initially unpassivated tungsten (110) surface with chlorine adsorbed to an areal density of 3.5 atoms/nm², reaction Cl(g) → Cl(surface), 0.85 nm^2 surface supercell / RPBE//r2SCAN+rVV10 (remark: r2SCAN+rVV10 missed its lab check) / integral reaction energy at this coverage, averaged from zero coverage -3.64 eV
clean InP(110) surface after uptake of 8.2 F atoms/nm², reaction F(g) → F(surface), 1.47 nm^2 surface supercell / rev-vdW-DF2//r2SCAN+rVV10 (remark: r2SCAN+rVV10 missed its lab check on metals; a rebuilt layer, which a real surface needn't reach) / integral reaction energy at this coverage, averaged from zero coverage -4.49 eV
rearranged OH-terminated amorphous Al2O3 with 5.4 OH/nm² replaced by F, reaction OH(surface) + 1/2 F2(g) → F(surface) + 1/2 O2(g) + 1/2 H2(g), 1.11 nm^2 surface supercell / HSE06//r2SCAN+rVV10 (remark: not checked against measurements; a rebuilt layer, which a real surface needn't reach; one patch of a glass that a learned potential made) / integral reaction energy at this coverage, averaged from zero coverage -0.75 eV
MoS2 monolayer with an Cl adatom density of 11.5 nm⁻², reaction 1/2 Cl2(g) → Cl(surface), 1.40 nm^2 surface supercell / r2SCAN+rVV10 (remark: not checked against measurements; a rebuilt layer, which a real surface needn't reach) / integral reaction energy at this coverage, averaged from zero coverage -0.04 eV / interval-averaged reaction energy (coverage from 8.6/nm² to the current coverage) -0.22 eV
surface obtained from bare amorphous InGaZnO4 by removing 12.0 O per nm² and filling the vacated sites with S, reaction O(surface) + H2S(g) → S(surface) + H2O(g), 1.16 nm^2 surface supercell / rev-vdW-DF2//r2SCAN+rVV10 (remark: not checked against measurements; a rebuilt layer, which a real surface needn't reach; one patch of a glass that a learned potential made; the slab may be too thin) / integral reaction energy at this coverage, averaged from zero coverage -0.83 eV / interval-averaged reaction energy (coverage from 7.7/nm² to the current coverage) -0.58 eV
HF-covered GaN(10-10) (1.0 HF/nm², initially bare), reaction HF(g) → HF(surface, split or whole), 0.99 nm^2 surface supercell / rev-vdW-DF2//r2SCAN+rVV10 (remark: not checked against measurements) / integral reaction energy at this coverage, averaged from zero coverage -2.53 eV
initially clean bixbyite Y2O3(111) after adsorption of 9.3 HCl/nm², reaction HCl(g) → HCl(surface, split or whole), 1.94 nm^2 surface supercell / (RPA+rSE)@PBEsol//r2SCAN+rVV10 (remark: not checked against measurements; a rebuilt layer, which a real surface needn't reach; rSE may overbind here) / integral reaction energy at this coverage, averaged from zero coverage -1.60 eV
initially unpassivated molybdenum (110) surface with nitrogen adsorbed to an areal density of 3.6 atoms/nm², reaction 1/2 N2(g) → N(surface), 0.84 nm^2 surface supercell / rev-vdW-DF2//r2SCAN+rVV10 (remark: r2SCAN+rVV10 missed its lab check) / integral reaction energy at this coverage, averaged from zero coverage -1.88 eV / interval-averaged reaction energy (coverage from 1.2/nm² to the current coverage) -1.97 eV
initially bare m-HfO2(-111) at an oxygen replacement density of 1.5 nm⁻², with 2 F taking the place of each O, reaction O(surface) + F2(g) → 2 F(surface) + 1/2 O2(g), 1.31 nm^2 surface supercell / r2SCAN+rVV10 (remark: not checked against measurements) / integral reaction energy at this coverage, averaged from zero coverage -5.77 eV
structurally rearranged OH-functionalized amorphous SiO2 that has adsorbed 2.8 HCl molecules per square nanometer, reaction HCl(g) → HCl(surface, split or whole), 1.45 nm^2 surface supercell / RPBE//r2SCAN+rVV10 (remark: not checked against measurements; a rebuilt layer, which a real surface needn't reach; one patch of a glass that a learned potential made) / integral reaction energy at this coverage, averaged from zero coverage -0.18 eV / interval-averaged reaction energy (coverage from 1.4/nm² to the current coverage) -0.06 eV
initially unpassivated aluminum (110) surface with nitrogen adsorbed to an areal density of 2.2 atoms/nm², reaction N(g) → N(surface), 0.90 nm^2 surface supercell / r2SCAN+rVV10 (remark: this method missed its lab check; a rebuilt layer, which a real surface needn't reach) / integral reaction energy at this coverage, averaged from zero coverage -6.35 eV
clean TiN(100) surface after uptake of 2.8 O atoms/nm², reaction H2O(g) → O(surface) + H2(g), 0.71 nm^2 surface supercell / RPBE//r2SCAN+rVV10 (remark: not checked against measurements; a rebuilt layer, which a real surface needn't reach) / integral reaction energy at this coverage, averaged from zero coverage -0.39 eV
hydroxylated cubic bixbyite In2O3(111) (initial bridging OH density 3.4 nm⁻²) at an adsorbed HCl coverage of 0.6 nm⁻², reaction HCl(g) → HCl(surface, split or whole), 1.78 nm^2 surface supercell / HSE06//r2SCAN+rVV10 (remark: not checked against measurements; a rebuilt layer, which a real surface needn't reach) / integral reaction energy at this coverage, averaged from zero coverage -1.89 eV
initially bare AlN(10-10) with 2.2 N per nm² removed and 3 Cl put in place of each, reaction N(surface) + 3/2 Cl2(g) → 3 Cl(surface) + 1/2 N2(g), 0.93 nm^2 surface supercell / r2SCAN+rVV10 (remark: not checked against measurements) / integral reaction energy at this coverage, averaged from zero coverage -7.03 eV
β-Si3N4(0001) (6.0 NH2/nm², 6.0 NH/nm²) after uptake of 1.3 HCl/nm², reaction HCl(g) → HCl(surface, split or whole), 1.50 nm^2 surface supercell / RPBE//r2SCAN+rVV10 (remark: not checked against measurements) / integral reaction energy at this coverage, averaged from zero coverage -0.59 eV / interval-averaged reaction energy (coverage from 0.7/nm² to the current coverage) -0.71 eV
initially unpassivated silver (111) surface with iodine adsorbed to an areal density of 3.5 atoms/nm², reaction I(g) → I(surface), 0.86 nm^2 surface supercell / r2SCAN+rVV10 (remark: this method missed its lab check) / integral reaction energy at this coverage, averaged from zero coverage -2.91 eV
clean RuAl(110) surface after uptake of 23.9 O atoms/nm², reaction O(g) → O(surface), 1.00 nm^2 surface supercell / RPBE//r2SCAN+rVV10 (remark: r2SCAN+rVV10 missed its lab check; a rebuilt layer, which a real surface needn't reach; r2SCAN+rVV10's magnetism here may be an artefact) / integral reaction energy at this coverage, averaged from zero coverage -6.06 eV
initially bare anatase TiO2(101), after replacing 3.4 O per nm² by S, reaction O(surface) + 1/2 S2(g) → S(surface) + 1/2 O2(g), 1.16 nm² cell / r2SCAN+rVV10 (remark: not checked against measurements) / integral reaction energy at this coverage, averaged from zero coverage 1.88 eV
initially clean Si(111)-(2×2) adatom–rest-atom surface after adsorption of 10.4 H atoms per nm², reaction H(g) → H(surface), 1.53 nm^2 surface supercell / HSE06//r2SCAN+rVV10 (remark: r2SCAN+rVV10 missed its lab check on metals; a rebuilt layer, which a real surface needn't reach) / integral reaction energy at this coverage, averaged from zero coverage -3.08 eV
initially bare wurtzite ZnO(10-10) after substitution of 1.5 O/nm² by S, reaction O(surface) + 1/2 S2(g) → S(surface) + 1/2 O2(g), 1.34 nm^2 surface supercell / HSE06//r2SCAN+rVV10 (remark: not checked against measurements) / integral reaction energy at this coverage, averaged from zero coverage 0.44 eV
initially unpassivated copper (111) surface with nitrogen adsorbed to an areal density of 1.5 atoms/nm², reaction N(g) → N(surface), 0.66 nm^2 surface supercell / r2SCAN+rVV10 (remark: this method missed its lab check) / integral reaction energy at this coverage, averaged from zero coverage -3.58 eV
initially bare MgO(100) with 0.7 O per nm² removed and 2 F put in place of each, reaction O(surface) + F2(g) → 2 F(surface) + 1/2 O2(g), 1.41 nm^2 surface supercell / RPBE//r2SCAN+rVV10 (remark: not checked against measurements) / integral reaction energy at this coverage, averaged from zero coverage -4.19 eV
bare buckled-dimer Ge(100), p(2×2) cell, following fluorine adsorption to 7.8 × 10¹⁴ cm⁻², reaction F(g) → F(surface), 1.28 nm^2 surface supercell / r2SCAN+rVV10 (remark: this method missed its lab check on metals; a rebuilt layer, which a real surface needn't reach) / integral reaction energy at this coverage, averaged from zero coverage -4.56 eV
initially bare Pt(110), after adsorbing 6.9 Cl per nm², reaction 1/2 Cl2(g) → Cl(surface), 0.87 nm² cell / r2SCAN+rVV10 (remark: this method missed its lab check; its electronic state is in doubt; r2SCAN+rVV10's magnetism here may be an artefact) / integral reaction energy at this coverage, averaged from zero coverage -1.93 eV / interval-averaged reaction energy (coverage from 4.6/nm² to the current coverage) -1.43 eV
initially bare Ni(100), after adsorbing 12.5 S per nm², reaction H2S(g) → S(surface) + H2(g), 0.96 nm² cell / rev-vdW-DF2//r2SCAN+rVV10 (remark: r2SCAN+rVV10 missed its lab check; a rebuilt layer, which a real surface needn't reach; its electronic state is in doubt; this coverage is unstable against its neighbours, or a lower structure was missed) / integral reaction energy at this coverage, averaged from zero coverage -1.66 eV
reconstructed, initially clean β-Ga2O3(010) slab with 2 Cl substituted for each of 5.1 O atoms per nm², reaction O(surface) + Cl2(g) → 2 Cl(surface) + 1/2 O2(g), 1.37 nm^2 surface supercell / RPBE//r2SCAN+rVV10 (remark: not checked against measurements; a rebuilt layer, which a real surface needn't reach) / integral reaction energy at this coverage, averaged from zero coverage -0.58 eV
clean GaAs(110) surface after uptake of 11.8 Cl atoms/nm², reaction 1/2 Cl2(g) → Cl(surface), 1.35 nm^2 surface supercell / rev-vdW-DF2//r2SCAN+rVV10 (remark: r2SCAN+rVV10 missed its lab check on metals; a rebuilt layer, which a real surface needn't reach) / integral reaction energy at this coverage, averaged from zero coverage -1.51 eV / interval-averaged reaction energy (coverage from 8.9/nm² to the current coverage) -1.11 eV
initially unpassivated gold (100) surface with bromine adsorbed to an areal density of 8.9 atoms/nm², reaction 1/2 Br2(g) → Br(surface), 1.34 nm^2 surface supercell / rev-vdW-DF2//r2SCAN+rVV10 (remark: r2SCAN+rVV10 missed its lab check; a rebuilt layer, which a real surface needn't reach) / integral reaction energy at this coverage, averaged from zero coverage -0.92 eV / interval-averaged reaction energy (coverage from 5.9/nm² to the current coverage) -0.34 eV
initially bare m-ZrO2(-111) at an oxygen replacement density of 3.0 nm⁻², with 2 F taking the place of each O, reaction O(surface) + F2(g) → 2 F(surface) + 1/2 O2(g), 1.33 nm^2 surface supercell / RPBE//r2SCAN+rVV10 (remark: not checked against measurements) / integral reaction energy at this coverage, averaged from zero coverage -4.69 eV
initially bare Ru(0001), after adsorbing 1.3 H per nm², reaction H(g) → H(surface), 0.76 nm² cell / r2SCAN+rVV10 (remark: this method missed its lab check) / integral reaction energy at this coverage, averaged from zero coverage -3.04 eV